Calculated properties

According to LAK on r²SCAN geometries, hydrogen-doped P6₃mc ZnO with 2.08% substitution on the oxygen sublattice (8.8×10²⁰ dopant atoms/cm³) (periodic array of neutral dopants, at the undoped r2SCAN lattice, site symmetry 3m, no spin-orbit coupling) (remark: the same calculation in HSE06 missed its lab check; another form is close in energy, and other methods may prefer it) has a rise of the absorption edge (undoped host with as many electrons in rigid bands) of 1.140 eV, an optical effective mass (undoped host with as many electrons in rigid bands) of 0.438 m_e and a unscreened plasma energy (undoped host with as many electrons in rigid bands) of 1.67 eV.
According to HSE06 on r²SCAN+rVV10 geometries, monoclinic Hf₀.₂₅Zr₀.₇₅O₂ (P21/c) missing 4.69% of its O atoms, with the resulting vacancies uncompensated (stress-free, one quasi-random Zr24Hf8O61 cell) (remark: not checked against measurements) has an energy relative to the polar Pca21 phase of -54.0 meV per formula unit.